the reaction AlH(CH3)2Br* → Al(CH3)2Br* + H* on Al/Sc-terminated Al3Sc(111); rev-vdW-DF2 (remark: this method missed its lab check; only an estimate, as no saddle converged; the top lies below the separated reactants or products); activation energy from the adsorbed reactant -0.08 eV
aqueous-phase scission of the silicon–oxygen bond in Si(OH)3-OSiH3 (a molecular model for SiO2) by the HF2⁻ ion, with 4 extra explicit water molecules and 1 M etchant, via an associative route; B3LYP-D4/C-PCM (remark: this method missed its lab check); Gibbs free energy increase at 25 °C between the two points that define the ωB97M-V barrier 54.9 kJ mol⁻¹
amorphous InGaZnO4 of low density (5.24 g/cm³), Ga atom (neighbours O at 1.81, 1.83 and 1.85 Å; H at 1.64 Å; nearest metal Zn at 2.74 Å; 1.64 Å from the defect) at an O vacancy holding one H (charge -1; as H on metal; the missing O was bonded to 2 Ga and 1 Zn; nearest metals Ga at 1.8 Å, Ga at 1.9 Å, Zn at 2.4 Å, Zn at 3.1 Å and Zn at 3.3 Å); HSE06 ΔSCF on r2SCAN geometries (remark: not checked against measurements; a learned potential made the glass; metals trap two of the electrons, and in HSE06 such forms are almost never as stable as charge +1; without the cell's charged background, about 0.2 eV higher per unit of positive charge); E_B(Ga 2p) − ⟨E_B(Ga 2p, defect-free film)⟩ 0.14 eV
organosilicate glass (SiCOH) with one methyl group to each Si; r2SCAN on r2SCAN+rVV10 cells (remark: the glass is a bond-switching model); static dielectric constant 3.07; electronic dielectric constant 2.14
oxo-transfer reaction RhCl(CO) + N2O → RhOCl(CO) + N2 in the gas phase; ωB97M-V//ωB97X-D3(BJ) (remark: this method missed its lab check on transition metals' reaction enthalpies); enthalpy change from reactants to products at 298 K -122.1 kJ mol⁻¹; reaction Gibbs energy Δ_rG at 100 °C and 1 bar -130.0 kJ mol⁻¹; reaction Gibbs energy Δ_rG at 200 °C and 1 bar -132.5 kJ mol⁻¹; reaction Gibbs energy Δ_rG at 300 °C and 1 bar -135.1 kJ mol⁻¹; reaction Gibbs energy Δ_rG at 400 °C and 1 bar -137.8 kJ mol⁻¹
gaseous Zr(NHMe)4⁻, doublet, anion of: tetrakis(methylamido)zirconium; ωB97X-D3(BJ) (remark: more diffuse functions might bind the anion more; the ion is at best metastable); q_Hirshfeld(Zr) 0.37 e; least positive Hirshfeld charge on one methylamido ligand -0.37 e; most positive Hirshfeld charge on one methylamido ligand -0.32 e; unpaired spin population on zirconium from Hirshfeld analysis 0.78; lowest Hirshfeld spin population on one methylamido ligand 0.04; highest Hirshfeld spin population on one methylamido ligand 0.08
CoCl2(10-14), reaction Co* + Cl* + CH3OH(g) → Co(OCH3)* + HCl(g) at a top Co atom (originally bonded to 5 Cl), 1.49 nm² cell; HSE06-D3(BJ)//r2SCAN+rVV10 (remark: not checked against measurements); reaction energy for uptake of the ligand 0.54 eV
B-doped rocksalt Al0.67Sc0.33N with 16.7% of the cation sites substituted, fully relaxed, single Al24Sc16B8N48 SQS; r2SCAN+rVV10; effective coordination number of Al 5.1; mean bond length at Al sites 2.019 Å; effective coordination number of Sc 5.5; mean bond length at Sc sites 2.176 Å; effective coordination number of B 3.0; mean bond length at B sites 1.486 Å
otherwise H-covered Ge/Si(001)-(2×1) with 1 ML Ge, reaction B2H6(g) → BH3* + BH3(g) (dissociative adsorption) at the two atoms of one dimer (bare Ge and bare Ge), 2.36 nm² surface cell; HSE06-D3(BJ)//r2SCAN+rVV10 (remark: r2SCAN+rVV10 missed its lab check on barriers; the products lie above the transition state; the saddle covers only part of the step); energy barrier measured from the adsorbed state 0.49 eV; transition state energy with respect to the isolated reactants 0.07 eV; energetic span δE, max(E_j − E_i) with state j after state i, desorption included 0.97 eV
BPSG dielectric containing three boron and two phosphorus atoms per 14 silicon atoms (represented by Si28B6P4O75), reaction Si-O + HF → Si-F + H-O of one molecule with one Si-O bond, representative scissile bond of 1.61 Å, attacked Si center 4-fold coordinated by O, departing O 2-fold by Si with a bond angle of 150°; r2SCAN+rVV10 (remark: not checked against measurements; the glass is a bond-switching model); reactant complex energy with respect to the isolated molecule and the empty glass -0.45 eV
amorphous SiO2 surface with an OH density of 4.1 nm⁻², reaction O-H* + HfCp(NMe2)3 → O-Hf(C5H5)(NMe2)2* + HNMe2 (HfCp(NMe2)3 = (cyclopentadienyl)tris(dimethylamido)hafnium) at a full inhibitor layer of bis(dimethylamino)dimethylsilane (bound by SiMe2(NMe2)2 + H* → SiC4H12N* + C2H7N; 2.1 per nm²), less one molecule per cell,, cell footprint 1.45 nm², gas pressure set to 10 Pa; transition-state theory on ωB97M-V//r2SCAN+rVV10 (remark: not checked against measurements; one patch of a glass that a learned potential made; the reference layer relaxed to a lower form; the slab has a lower form; with estimated vibrations); base-10 logarithm of the per-site net rate in s⁻¹ at 150 °C, assuming no competing reactions 4.1; base-10 logarithm of the per-site net rate in s⁻¹ at 250 °C, assuming no competing reactions 4.0; base-10 logarithm of the per-site net rate in s⁻¹ at 350 °C, assuming no competing reactions 3.3
CuCl2(001), reaction Cu* + Cl* + Hhfac(g) → Cu(hfac)* + HCl(g) at a top Cu atom (originally bonded to 4 Cl), 1.67 nm² cell; rev-vdW-DF2//r2SCAN+rVV10 (remark: not checked against measurements; a lower magnetic state may exist; its electronic state is in doubt); reaction energy for uptake of the ligand 1.35 eV
W5Si3 [I4/mcm, No. 140], carbon displaced off-center from the tungsten lattice site, W 4b site; PBEsol + defect scattering theory (remark: not checked against measurements; may not be converged with the cell's size; spin-orbit coupling would change it); Tr(Δρ_0)/(3c) (c → 0) 45.0 μΩ cm per at.%
bare NiSi(010), in the setting Pnma, whose b is the shortest axis, surface Ni atom (bonded to H and 4 Si, and to Si of the adsorbate; 0.2 Å above the adsorbate-free surface's top heavy atom) beside intact adsorbed SiH3(NiPr2), coverage 0.89 per nm²; r2SCAN ΔSCF on r2SCAN+rVV10 geometries (remark: its lab check passed, but had no case like this; the thin slab distorts; the surface is metastable, as it has a lower form; its calibration, in a metal, may not carry over); Ni 2p3/2 core-level binding energy relative to E_F (calibrated against one experimental peak) 853.85 eV
Sn substituting for one Ru atom in the first layer of the Ru(10-10) surface; r2SCAN+rVV10 on rescaled rev-vdW-DF2 geometries (remark: the same calculation in rev-vdW-DF2 missed its lab check on pure metals); Sn-for-Ru substitution energy vs. α-Sn(s) and Ru(s) -1.95 eV; segregation energy relative to the equivalent site 4.6 Å below the surface (negative if this site is favored) -2.69 eV
AlN [P63mc], wurtzite structure, in biaxial tension in (11-20), equal strains in the plane, free along its normal; PBEsol; mean in-plane Cauchy stress at a biaxial strain of 12% 36.6 GPa; mean in-plane Cauchy stress at a biaxial strain of 14% 39.1 GPa; mean in-plane Cauchy stress at a biaxial strain of 16% 40.2 GPa; mean in-plane Cauchy stress at a biaxial strain of 17% 40.2 GPa; mean in-plane Cauchy stress at a biaxial strain of 18% 39.8 GPa